DFT results

| Formula | Space group | Case | Theory | Remark | Result |
|---|---|---|---|---|---|
| TiSn₂S₂Se₄ | P3̄m1 | I at the Se position (next to 3 Ti), 1 in every 16 substituted | DFT (LDA) | doubtful: the moment doesn't fit the electron count, so bands are partly filled on this k-mesh | total magnetic moment per cell 0.602 Bohr magnetons; largest local magnetic moment (spin contribution) 0.127 Bohr magnetons |
| SrMgAl₃ | I4̄m2 | - | DFT-HSE06 | - | density of states within about 0.4 eV of the Fermi energy 0.247 states/eV per atom |
| Rh₃Cu (112̄0) surface | R3̄m | thickness t = 8.0 Å | DFT-PBEsol | - | calculated electronic band gap 0.0 eV |
| SrAu3Sn2 | C2/m | - | DFT-PBEsol | - | B_0 75 GPa |